Computed values

compound & symmetry & theory & net moment [μB/atom] \\
\hline
NeHg$_2$SbF$_6$ & P$\bar{1}$, no. 2 & r2SCAN+rVV10 & 0.00 \\
Ag$_2$YBiS$_4$ & R$\bar{3}$m, no. 166 & DFT-PBE & 0.00 \\
Ca$_2$ZnH$_6$ & Fm$\bar{3}$m, no. 225 & DFT-r2SCAN & 0.00 \\
GeSi2O6 & C2 & DFT-r2SCAN & 0.00 \\
RbLa2CuTe2S2 & Cmcm & DFT-r2SCAN & 0.00 \\
LiIr(SO$_4$)$_2$ & C2/m, no. 12 & DFT-r2SCAN & 0.00 \\
β-Zn$_2$(SeO$_3$)Cl$_2$ & - & r2SCAN+rVV10 & 0.00 \\
HgSeO2F & P-1 & DFT-r2SCAN & 0.00 \\
CuScTe2 & R3m & DFT-HSE06 & 0.00 \\
LiZrOsSn & F-43m & DFT-r2SCAN & 0.00 \\
ThNCl & P4/nmm & r2SCAN+rVV10 & 0.00 \\
NbSiTe & P4/nmm, no. 129 & vdW-DF3-opt2 & 0.00 \\